{"formula": "clean Ge(001)-2×1 at an in-plane strain of −3.0%", "case": "neutral In atom on Ge's site, surface cell area 1.20 nm²", "xc": "HSE06-D3(BJ)//r²SCAN+rVV10", "remark": "r2SCAN+rVV10 missed its lab check; includes a rearrangement of the surface", "E_seg(9→3), site below a dimer row, negative = favourable [eV]": -0.35}